DFT results

## ordered Pt2Ge0.5Si0.5 (P4/mmm)
WC results
density of states N(E) averaged over approximately EF ± 0.2 eV: 0.265 states/eV per atom

## Bi2 Ge1 Te4 (I-4m2)
r2SCAN meta-GGA results
ρ: 7.067 g cm⁻³
avg. NN distance rNN: 3.044 Å
lattice parameter a: 6.203 Å
cell length c: 12.22 Å
average distance from the Bi site to its 6 nearest neighbors: 3.115 Å
experiment: Bi2 Ge1 Te4 (hexagonal, R-3m): density 7.54 g/cm³ (experimental density)

## B6 N1 P5 (Pmm2)
TASK results
reciprocal of the direction-averaged inverse hole effective mass: 0.250 mₑ
median of the optical transition energies: 7.107 eV

## CsMgIrCl6 (P312)
SevenNet-l3i5+D3(BJ) (machine-learned potential) results
second-order elastic constant C44: 5.35 GPa
VRH Poisson's ratio: 0.360
longitudinal wave velocity of the polycrystalline aggregate: 3.075 km s⁻¹
S-wave velocity of the polycrystalline material: 1.437 km s⁻¹
Debye temperature from elastic constants: 156.6 K